Calculated properties

| Compound | Space group | Functional | Result |
|---|---|---|---|
| rhombohedral Zr2WVC4 | R3m, No. 160 | DFT (PBEsol) | bulk modulus K 287 GPa |
| monoclinic SrGaNbO5 | C2/c, No. 15 | HSE06 hybrid DFT | theoretical bandgap 4.6 eV |